We ran DD-r2SCAN on a complex of a substitutional Pt atom and a substitutional Se atom in diamond cubic Si (spin-polarized, total moment 1 μB at charge state +1 and 2 μB at charge state 0) (remark: the spin is unsure; such barriers missed their lab check, and real ones can be far lower) and found that its Marcus electron-capture barrier, q = +1 is 0.25 eV and its nonradiative hole capture barrier in the Marcus approximation, charge state 0 before capture is 0.61 eV. We ran r2SCAN on a complex of Ge substituting for Si and a C vacancy defect in 4H-SiC (hexagonal Si site plus cubic (k) C site, M(q = +1) = 1 μ_B, M(q = 0) = 0 μ_B) (remark: such barriers missed their lab check, and real ones can be far lower) and found that its Marcus electron-capture barrier, q = +1 is 0.14 eV and its nonradiative hole capture barrier in the Marcus approximation, charge state 0 before capture is 0.25 eV. When Au substituting for Ga in monoclinic Ga2O3 (Ga sublattice position coordinated by 6 O atoms, mean separation 2.00 Å, total spin magnetization 1 μB (charge state +1), 0 μB (charge state 0)) is calculated with DD-r2SCAN (remark: such barriers missed their lab check, and real ones can be far lower), the Marcus electron-capture barrier, q = +1 is 0.62 eV. When Re substituting for Al in w-AlN (spin-polarized, total moment 2 μB at charge state +2 and 1 μB at charge state +1) is calculated with r2SCAN (remark: such barriers missed their lab check, and real ones can be far lower), the Marcus electron-capture barrier, q = +2 is 1.79 eV, the classical activation energy for hole capture at charge +1, from the CC diagram is 0.60 eV and the nonradiative hole capture barrier in the Marcus approximation, charge state +1 before capture is 0.51 eV.